AgAlGa2Gd in I-4m2 by HSE06 hybrid DFT -> density of states N(E) averaged over approximately E_F ± 0.2 eV 0.179 states/eV per atom, DOS spin polarization near E_F -0.28 %, G_VRH 56.55 GPa, polycrystalline Young's modulus (Hill) 138.9 GPa, elastic stiffness coefficient c11 147.1 GPa, elastic stiffness coefficient c12 46.16 GPa
In2Pd2Sn in P-3m1 by rSCAN -> density of states N(E) averaged over approximately E_F ± 0.2 eV 0.243 states/eV per atom
GaTl2Zr in I4/mmm by r2SCAN-L -> density of states N(E) averaged over approximately E_F ± 0.2 eV 0.332 states/eV per atom, mean Fermi velocity ⟨v_F⟩ 7.049 10⁵ m/s
Al2Ni3PdZr2 in P3m1 by OFR2 -> density of states N(E) averaged over approximately E_F ± 0.2 eV 0.663 states/eV per atom
HfSnS2Se2 in Cm, -3% uniaxial strain along [001] by DFT-LDA -> density of states N(E) averaged over approximately E_F ± 0.2 eV 0.188 states/eV per atom
Mn2NiMoO6 in R3 by GGA-PBEsol -> density of states N(E) averaged over approximately E_F ± 0.2 eV 0.582 states/eV per atom, highest spin moment of any atom 3.208 μB
AgCd2Pt in Pmmm by optB88-vdW -> density of states N(E) averaged over approximately E_F ± 0.2 eV 0.338 states/eV per atom, mean Fermi velocity ⟨v_F⟩ 9.546 10⁵ m/s
AgHf3 in P4/mmm by r2SCAN meta-GGA -> density of states N(E) averaged over approximately E_F ± 0.2 eV 0.799 states/eV per atom, polarization-averaged intraband plasma energy 3.165 eV, intraband plasma frequency ω_p (E ∥ ab) 3.368 eV, intraband plasma frequency ω_p (E ∥ c) 2.715 eV, bulk resistivity × MFP, directional mean 17.69 10⁻¹⁶ Ω m², product of resistivity and electron mean free path in the ab plane 15.40 10⁻¹⁶ Ω m²
Au2InPt in I-4m2 by HSE06 hybrid DFT -> density of states N(E) averaged over approximately E_F ± 0.2 eV 0.262 states/eV per atom, mean Fermi velocity ⟨v_F⟩ 11.15 10⁵ m/s
Ca2ZrFeO6 in Fm-3m by vdW-DF -> density of states N(E) averaged over approximately E_F ± 0.2 eV 0.384 states/eV per atom, DOS spin polarization near E_F -100 %, highest spin moment of any atom 1.716 μB
NiSi2 in P4/mmm by GGA-PBEsol -> density of states N(E) averaged over approximately E_F ± 0.2 eV 0.373 states/eV per atom, mean Fermi velocity ⟨v_F⟩ 6.531 10⁵ m/s
LaNi2As2 in I4/mmm, +1.5% biaxial strain in the (001) plane, other dimensions held by r2SCAN-L -> density of states N(E) averaged over approximately E_F ± 0.2 eV 0.560 states/eV per atom